First-principles data

partially Cl-substituted Ge(111):H (one H per top Ge atom, 2.4 H nm⁻² exchanged for Cl), removal of one surface atom as GeCl(g), 1.25 nm² surface cell / HSE06//r2SCAN+rVV10 (remark: not checked against measurements; an upper bound) / removal energy of the most easily removed site found, with surface species providing any ligands 4.79 eV